r²SCAN run on orthorhombic RuCr3V3Mn (space group Pmmm, orthorhombic) (remark: doubtful: the cell and its end members may not have kept one structure) finished: mixing energy relative to V4Cr3Ru and Mn4Cr3Ru in the Pmmm structure = 80.46 meV per atom
r²SCAN run on orthorhombic RuCr3V2Mn2 (space group Pmmm, orthorhombic) (remark: doubtful: the cell and its end members may not have kept one structure) finished: mixing energy relative to V4Cr3Ru and Mn4Cr3Ru in the Pmmm structure = -27.18 meV per atom